Task: estimate the r²SCAN with HSE06 band edges result for Cr incorporated on the Al sublattice in monoclinic SrAl2O4 (2a site at x = 0.22, y = 0.32, z = 0.71, growth conditions giving the lowest defect formation energy).
Answer: formation energy with Fermi level in mid gap 1.14 eV

Task: estimate the r²SCAN with HSE06 band edges result for C incorporated on the P sublattice in CdSiAsP in #9 (optimal growth conditions for forming the defect).
Answer: formation energy with Fermi level in mid gap 1.89 eV

Task: estimate the r²SCAN with HSE06 band edges result for Li incorporated on the Be sublattice in Be2SnGeP4 in #82 (2c site at fractional coordinates (0, 0.5, 0.25), growth optimized for forming this defect).
Answer: formation energy with Fermi level in mid gap 0.77 eV

Q: What does r²SCAN with HSE06 band edges give for Ce incorporated on the Zn sublattice in MgZn7O8 in #156 (Wyckoff 1b, x = 1/3, y = 2/3, z = 0.5, at the chemical potential limit most favourable to the defect) (remark: further charges may be stable)?
A: The formation energy with Fermi level in mid gap is 0.03 eV.

Q: What does r²SCAN with HSE06 band edges give for F incorporated on the S sublattice in Mg6SeS5 in #12 (4h site at (0, 0.17, 0.5), under the most favorable growth conditions for the defect) (remark: further charges may be stable)?
A: The formation energy with Fermi level in mid gap is 0.24 eV.

Task: estimate the r²SCAN+rVV10 with HSE06 band edges result for a Se vacancy in CdZnSe2 in #122 (optimal growth conditions for forming the defect) (remark: further charges may be stable).
Answer: formation energy with Fermi level in mid gap 1.65 eV

Task: estimate the r²SCAN+rVV10 with HSE06 band edges result for Li incorporated on the Cd sublattice in HgCdS2 in #31 (optimal growth conditions for forming the defect).
Answer: formation energy with Fermi level in mid gap 0.42 eV

Q: What does r²SCAN with HSE06 band edges give for a S interstitial in monoclinic Ga2S3 (optimal growth conditions for forming the defect)?
A: The formation energy with Fermi level in mid gap is 1.59 eV.